Computed values

Compound & Symmetry & System & Functional & Remark & Result \\
\hline
Ni substituting for Al at the coincidence interface of Al3Sc(111) with Ti(0001) & - & one solute atom per 0.87 nm², matched at 1:4 surface cells, rotated by 0°, Ti strained by -1.6% and -1.6% & r²SCAN & not checked against measurements; an idealized interface, with no sites tried inside the Ti & segregation energy from a substitutional site in bulk Al3Sc (negative if bound) (most stable site) 0.30 eV \\
wurtzite GaN & P63mc & silicon-scandium pair (Si_Ga–Sc_Ga), charge +1, atom: Sc with 4 N at 2.04 to 2.12 Å, part of the defect & r²SCAN & - & Bader charge of Sc (ground state) 1.88 e \\
amorphous ternary oxide containing indium and zinc in a mole ratio of 2 to 1 & - & In atom (bonded to 6 O; 3.44 Å from the defect) at interstitial H (charge -1; as H on metal; nearest metals In at 1.7 Å, Zn at 1.8 Å, In at 2.1 Å, In at 3.3 Å and In at 3.4 Å) & HSE06 on r2SCAN geometries & such values missed their lab check, which had only other elements; a learned potential made the glass; usually not the lowest form at this charge & quadrupole coupling C_Q of ¹¹⁵In 144 MHz \\
HfN & Fm-3m & free-standing 1.8 nm thick (100) film, 8 atomic layers & r²SCAN & - & density of states at the Fermi level 0.268 states/(eV atom) \\
wurtzite ZnO & P63mc & Ir on Zn's site & HSE06 & - & displacement of the Ir atom from the lattice site (charge +1) 0.35 Å \\
InAl3As4 & P-43m & magnesium-for-aluminum substitution (Mg_Al), alloy with ordered site occupancies & DD-RSH-CAM & - & distance from the Mg atom to its nearest neighbour, As (charge 0) 2.55 Å; displacement of the Mg atom from the lattice site (charge 0) 0.04 Å \\
the reactant complex of the gas-phase ligand exchange MoH2(EtCp)2 + AlCl3 → MoH(EtCp)2Cl + AlHCl2 & - & singlet & ωB97M-V//ωB97X-D3(BJ) & not checked against measurements & enthalpy at 298 K relative to the separated reactants -149.5 kJ/mol \\
amorphous indium gallium zinc oxide with an atomic ratio of In:Ga:Zn = 5:1:6 & - & Zn atom (bonded to 4 O at 1.91 to 1.97 Å), quenched structure 5, no defects & LAK on r2SCAN geometries & such values missed their lab check; a learned potential made the glass & quadrupole coupling C_Q of ⁶⁷Zn 13.3 MHz \\
cleavage of the Ge–Si bond by aqueous NH2O⁻ in the GeH(SiH3)(OH)-SiH3 cluster model of SiGe & - & 1 M etchant, +3 explicit H2O, direct reaction, no adduct formed & LC-ωPBE-D3(BJ)/SMD//B3LYP-D4 & this method missed its lab check; no saddle was found, so a constrained structure stands in for it & Gibbs energy of the first transition state relative to the separated reactants (Ge-O forms and Ge-Si breaks, 25 °C) 98.8 kJ/mol \\
P-4m2 phase of GaAlAs2 with silicon substituted for 6.25% of its aluminum atoms (6.8×10²⁰ dopants per cm³) & - & ordered alloy phase, periodic dopants in the neutral charge state, undoped r2SCAN lattice vectors, spin-orbit effects omitted & r²SCAN & the same calculation in HSE06 missed its lab check & theoretical change in the band gap (undoped host with as many electrons in jellium) -0.003 eV \\
amorphous InGaZnO4 cooled from the melt at 3 K/ps & - & Ga atom (bonded to 4 O; 3.26 Å from the defect) at interstitial H (charge -1; as a hydroxyl; nearest metals Ga at 2.4 Å, Ga at 2.4 Å, Zn at 2.6 Å, Ga at 3.2 Å and Ga at 3.3 Å) & HSE06 on r2SCAN geometries & such values missed their lab check; a learned potential made the glass; it may ionize in a larger cell; metals trap two of the electrons, and in HSE06 such forms are almost never as stable as charge +1 & quadrupole coupling C_Q of ⁷¹Ga -25.2 MHz \\
HfSiO4 & I41/amd & Y on Hf's site next to interstitial H, charge -1, spin 1/2, about C1 symmetry, nucleus: Si with 4 O at 1.62 to 1.65 Å, 1.87 Å from the atom with the most spin & HSE06 & this charge is never the stable one; the isotropic part lacks core polarization & isotropic ²⁹Si hyperfine coupling a 28.0 MHz; axial ²⁹Si hyperfine coupling b (A∥ = a + 2b) -1.70 MHz \\
the reaction CH3CCH* → CH3C* + CH* on Co/Si-terminated CoSi2(110) & - & - & RPBE//rev-vdW-DF2 & - & activation barrier from the adsorbed reactant 1.82 eV; energy of the transition state relative to the gas-phase reactant 0.12 eV \\
Mo(PF3)5 on a tetragonal MoSi2(110) surface terminated by both Mo and Si atoms & - & - & rev-vdW-DF2 & this method missed its lab check & formation energy (against Mo(s), HF(g), PH3(g) and H2(g)) -10.41 eV \\
titanium-doped HfO2 in the polar Pca2_1 phase, Ti on 12.5% of cation sites & - & ε = -2% (biaxial), (001) film, Hf28Ti4O64 SQS supercell, uniform P reversal, spacer and polar layers trading places & LDA & the same calculation in r2SCAN+rVV10 missed its lab check; real films switch at far lower fields & intrinsic coercive field from the path's steepest slope (forward) 20.5 MV/cm; intrinsic coercive field from the path's steepest slope (backward) 20.1 MV/cm \\
the reaction H2* → 2 H* on Si-terminated NiSi2(111) precovered with 13.0 Si per nm² & - & 1.15 nm² cell & harmonic transition-state theory on RPBE//rev-vdW-DF2 & the surface itself rearranges & log10 of the forward rate constant in s⁻¹ (200 °C) 2.6; log10 of the forward rate constant in s⁻¹ (300 °C) 3.9; log10 of the forward rate constant in s⁻¹ (400 °C) 4.7; log10 of the backward rate constant in s⁻¹ (300 °C, per site at unit coverages) 2.1; log10 of the reaction probability per collision from the gas (300 °C) -8.6 \\